Formula & Symmetry & System & Functional & Remark & Result \\
\hline
3C-SiC & F-43m, #216 & complex formed by a B substitutional on C and a B substitutional on Si, 3C polytype, charge +1, spin 1/2, about Cs symmetry, nucleus: B with 3 Si at 1.93 to 1.99 Å, part of the defect and with the most spin & HSE06 hybrid DFT & probably depends on the cell's size; in a test radical the isotropic part was over 25% off the all-electron value & isotropic ¹¹B hyperfine coupling a 0.86 MHz; axial ¹¹B hyperfine coupling b (A∥ = a + 2b) 21.8 MHz \\
bare GaSb(110) & - & etch step *GaF + HF(g) → *GaF-F + H (on 1 Sb), where F is shared with Ga (HF splitting its H-F bond; once the site has reacted with 1 HF), 1.58 nm² cell & r2SCAN+rVV10 & not checked against measurements & adsorption energy before reaction (negative if bound) -0.82 eV; reaction energy (from the separated reactants to the product) -0.43 eV \\
gaseous BBr2SCH3 & - & - & ωB97X-D3(BJ) & - & dipole moment 2.36 D \\
bare tetragonal SrTiO3(001), TiO2-ended & - & ordered monolayer of the sulfonic acid C8H18O3S (R-SO3H → RSO3* + H*, R = octyl, H* on a surface anion), 3.3 molecules per nm², 1 per cell & r2SCAN+rVV10 on rev-vdW-DF2 geometries & this kind of calculation missed its lab check; such changes were mostly too negative & change in work function on coating (the step in the vacuum level, with no band bending) -1.09 eV \\
ZnTe & F-43m & F on Te's site, charge +1, F relaxed off the site, no free-carrier scattering, 1e20 defects/cm³ & PBEsol (partly with r2SCAN force constants) + T-matrix and Boltzmann transport & the same calculation in r2SCAN missed its lab check on dopants that give free carriers & lattice thermal conductivity at 300 K (with only the defect's mass change) 17.3 W/(m K) \\
1T-HfS2-monolayer-supported Sb2 cluster & - & lowest form found, unreacted with the surface & HSE06+D3(BJ)//r2SCAN+rVV10 & the same calculation in r2SCAN+rVV10 missed its lab check & binding energy per atom against isolated adatoms (positive if bound) 0.99 eV; energy to detach one atom as an isolated adatom 1.97 eV; binding energy per atom against free atoms (positive if bound) 1.72 eV \\
Hf0.5Zr0.5O2/SiO2/Si(001) & - & O atom (bonded to 2 Si at 1.63 Å with an angle of 169°; 4.6 Å from the defect's centre; 0.2 Å into the Si from the Si/SiO2 interface at the channel's lower face) at an O vacancy (charge 0; 2.3 Å into the amorphous SiO2 from the SiO2/Hf0.5Zr0.5O2 interface nearest the channel's lower face) in a stack & HSE06 hybrid DFT & one small model of the interface; includes a wider rearrangement of the stack & intrinsic-atomic-orbital (IAO) charge of O (ground state) -0.92 e \\
MgO & - & complex formed by a Na substitutional on Mg and a Na substitutional on Mg, charge 0, spin 1, about D2h symmetry, nucleus: O with 4 Mg at 2.05 to 2.19 Å and 2 Na at 2.30 Å, with the most spin, mean of 2 alike & DD-PBE0 on HSE06 geometries & HSE06, which gave the structure, may spread the hole too far & isotropic ¹⁷O hyperfine coupling a -19.4 MHz; axial ¹⁷O hyperfine coupling b (A∥ = a + 2b) -55.8 MHz; quadrupole coupling eQVzz/h of ¹⁷O -14.5 MHz; net spin on the atom (in its Voronoi cell) 0.736 electrons \\
substitutional Sc at a top-layer Ru site of Al/Ru-terminated RuAl(110) & - & - & r2SCAN+rVV10 on rescaled rev-vdW-DF2 geometries & the same calculation in rev-vdW-DF2 missed its lab check on pure metals; the slab may have a lower magnetic state & substitution energy (Sc taken from solid Sc, Ru returned to solid Ru) -1.20 eV; segregation energy (from the like site 4.2 Å deep, negative if this site is favored) -1.57 eV \\
single Ag adatom on the clean (0001) surface of α-quartz SiO2, reconstructed into siloxane bridges & - & - & transition-state theory on rev-vdW-DF2 & the same calculation in r2SCAN+rVV10 missed its lab check on barriers; the search for paths was incomplete; the prefactor is assumed, and may be tenfold off; only a scale, as the barrier is under 3 kT & rate per path of hopping in the easiest direction (25 °C) 1.9e+12 s⁻¹; rate per path of hopping in the easiest direction (100 °C) 3.1e+12 s⁻¹; rate per path of hopping in the easiest direction (250 °C) 5.6e+12 s⁻¹; rate per path of hopping in the easiest direction (400 °C) 8.4e+12 s⁻¹ \\
reaction Ti(CH3CH(CH3)O)2* + H* → Ti(CH3CH(CH3)O)* + CH3CH(CH3)OH* on Si/Ti-terminated Ti5Si3(0001) & - & - & harmonic transition-state theory on rev-vdW-DF2 & this method missed its lab check on barriers; the program warned about an electronic state & log10 of the forward rate constant in s⁻¹ (200 °C, per site at unit coverages) -19.7; log10 of the forward rate constant in s⁻¹ (300 °C, per site at unit coverages) -13.8; log10 of the forward rate constant in s⁻¹ (400 °C, per site at unit coverages) -9.7; log10 of the backward rate constant in s⁻¹ (300 °C, per site at unit coverages) 8.1 \\
zirconium impurity at the CSL Σ5 (210)[001] symmetric tilt boundary in fcc rhodium & - & one solute atom per 0.81 nm² & RPBE & the same calculation in r2SCAN missed its lab check & segregation energy from a substitutional site in bulk Rh (negative if bound) (most stable site) -0.57 eV \\